{"formula": "AlAgSSe", "sg": "Pm", "xc": "r2SCAN+D3(BJ)", "formation energy per atom [eV/atom]": -0.66}
{"formula": "Y₆C₃Se₂S", "sg": "C2/m", "xc": "SevenNet-l3i5 (machine-learned potential)", "formation energy per atom [eV/atom]": -1.22}
{"formula": "Pd₃O₄", "sg": "Cmmm", "xc": "PBEsol", "remark": "doubtful: two programs disagree under PBEsol", "formation energy per atom [eV/atom]": -0.24}
{"formula": "Sn₂Au₂CuAg₃", "sg": "Amm2", "xc": "MS-PBEl", "remark": "doubtful: it includes the strain energy of another functional's geometry", "formation energy per atom [eV/atom]": -0.05}
{"formula": "SnAuBaGe₂", "sg": "I4mm", "xc": "SevenNet-l3i5 (machine-learned potential)", "formation energy per atom [eV/atom]": -0.44}
{"formula": "MgCd₂S₂Te", "sg": "I-4m2", "xc": "r2SCAN+rVV10", "formation energy per atom [eV/atom]": -0.98}
{"formula": "SnHf₂", "sg": "P6₃/mmc", "xc": "r2SCAN+SOC", "formation energy per atom [eV/atom]": -0.32}
{"formula": "Al₆GaN₃P₄", "sg": "R3m", "xc": "r2SCAN", "formation energy per atom [eV/atom]": -0.65}